Simulation summary

Calculations on selenium on the arsenic site in monoclinic InAsSe3 in C2/m (at the allowed chemical potentials that minimize its formation energy) with r2SCAN+rVV10 with HSE06 band edges (remark: further charges may be stable) yield a formation energy with Fermi level in mid gap of 0.49 eV.
With r2SCAN+rVV10 with HSE06 band edges, we obtain for sulfur on the indium site in orthorhombic InBiS3 in Pnma (at the allowed chemical potentials that minimize its formation energy) a formation energy with Fermi level in mid gap of 1.39 eV.
Calculations on nitrogen on the oxygen site in triclinic Ta2Bi4O11 in P-1 (Wyckoff position 2i (0.09, 0.61, 0.12), at the chemical potential limit that most favours the defect) with r2SCAN with HSE06 band edges (remark: further charges may be stable) yield a formation energy with Fermi level in mid gap of 2.33 eV.
With r2SCAN with HSE06 band edges, we obtain for a hydrogen-site vacancy in monoclinic Ca2(C2O4)Cl2·2H2O in C2/m (in equilibrium with the host's decomposition products) a formation energy with Fermi level in mid gap of 1.73 eV.
With r2SCAN with HSE06 band edges, we obtain for an indium-site vacancy in orthorhombic InCa3P3 in Pnma (at the allowed chemical potentials that minimize its formation energy) (remark: further charges may be stable) a formation energy with Fermi level in mid gap of 1.96 eV.
With r2SCAN+rVV10 with HSE06 band edges, we obtain for magnesium on the gallium site in tetragonal Ga3CuAs2Te2 in P-4m2 (Wyckoff position 2f (0.5, 0.5, 0.27), growth conditions most favorable for the defect) a formation energy with Fermi level in mid gap of 0.36 eV.
Calculations on an interstitial lithium atom in cotunnite hafnium(IV) oxide (at the allowed chemical potentials that minimize its formation energy) with r2SCAN with HSE06 band edges yield a formation energy with Fermi level in mid gap of 1.83 eV.
Calculations on nitrogen on the oxygen site in monoclinic palladium(II) selenate in C2/c (8f position, fractional coordinates 0.02, 0.23, 0.08, with the compound's decomposition products as reservoirs) with r2SCAN with HSE06 band edges yield a formation energy with Fermi level in mid gap of 3.64 eV.
With r2SCAN with HSE06 band edges, we obtain for antimony on the germanium site in monoclinic Ge5Si11 in Cm (Wyckoff 2a (0.87, 0, 0.06), at the chemical potential limit that most favors the defect) a formation energy with Fermi level in mid gap of 0.72 eV.
With r2SCAN with HSE06 band edges, we obtain for O vacancy in Li4WO5 in P-1 (site 2i at 0.28 0.01 0.25, in the growth that favours it most) (remark: further charges may be stable) a formation energy with Fermi level in mid gap of -0.71 eV.
With r2SCAN+rVV10 with HSE06 band edges, we obtain for magnesium on the scandium site in monoclinic In3Sc2YSe6 in C2/m (at the allowed chemical potentials that minimize its formation energy) a formation energy with Fermi level in mid gap of -0.20 eV.
Calculations on nitrogen on the oxygen site in cubic ZnMg3O4 in P-43m (at the allowed chemical potentials that minimize its formation energy) with r2SCAN with HSE06 band edges yield a formation energy with Fermi level in mid gap of 3.29 eV.